Computed values

Cs2PdHgBr6 (No. 139), neutral point defect v_{Pd}, supercell of 40 atoms by r²SCAN -> total magnetization of the cell 2 μ_B, maximum atom-resolved spin moment 0.550 μ_B
Cs3CoCl5 (No. 140), neutral point defect Cl_{i}, supercell of 36 atoms by r²SCAN -> total magnetization of the cell 13 μ_B, maximum atom-resolved spin moment 2.832 μ_B
NbVO5 (No. 62), point defect Mg_{V}, site fraction 1/4 by r²SCAN -> total magnetization of the cell 3 μ_B, maximum atom-resolved spin moment 0.941 μ_B
Na2ThAs2 (No. 164), neutral point defect v_{Th}, supercell of 45 atoms by TASK -> total magnetization of the cell 4 μ_B, maximum atom-resolved spin moment 0.257 μ_B
RbScHgF6 (No. 149), point defect O_{F}, dopant: O, 5.56% by r²SCAN -> total magnetization of the cell 1 μ_B, maximum atom-resolved spin moment 0.879 μ_B
GaAlBAs3 (Cm), neutral B interstitial, 36-atom cell by OFR2 (remark: doubtful) -> total magnetization of the cell 0.445 μ_B, maximum atom-resolved spin moment 0.028 μ_B
MnPdO4 (No. 12), neutral point defect v_{O} (next to 2 Mn and 1 Pd), supercell of 36 atoms by AK13 (remark: not the ground state) -> total magnetization of the cell 18 μ_B, maximum atom-resolved spin moment 3.218 μ_B
Ba2Ag2SeTeF2 (No. 99), neutral point defect Ag_{Se}, supercell of 32 atoms by EV93 (remark: doubtful) -> total magnetization of the cell 0.995 μ_B